Sc2Pt2In in Immm | r²SCAN | formation energy -1.07 eV/atom